DFT results

## Cs<sub>2</sub>TlCu<sub>2</sub>Cl<sub>6</sub> (C2/m)
r2SCAN+U+rVV10 results
NN Cu–Cl separation: 2.21 Å
NN Tl–Cl separation: 2.80 Å
NN Cs–Cl separation: 3.54 Å

## Ba<sub>5</sub>Re<sub>3</sub>O<sub>15</sub>F (P6<sub>3</sub>cm)
r2SCAN shifted to the HSE06 gap results
refractive index in the long-wavelength limit: 1.98
high-frequency dielectric constant: 3.91
index of refraction n for 589 nm light: 2.03
long-wavelength birefringence: 0.080
Δn(589 nm): 0.095
Abbe number: 24

## Y<sub>2</sub>RhGa<sub>3</sub> (Cm)
r²SCAN results
ħω_p (intraband, unscreened): 3.82 eV
unscreened plasma energy (minimum over polarisation directions): 3.31 eV
energy of the lowest plasmon mode: 14.14 eV
localized surface plasmon resonance quality factor −ε<sub>1</sub>/ε<sub>2</sub> at 633 nm: 0.11
solar absorptivity of the opaque material: 43 %
fraction of daylight transmitted by a 10-nm-thick film: 28 %

## Sr<sub>7</sub>Sb<sub>3</sub>O<sub>2</sub> (I4/mmm)
r2SCAN+rVV10 results
N(E<sub>F</sub>): 0.29 per eV per atom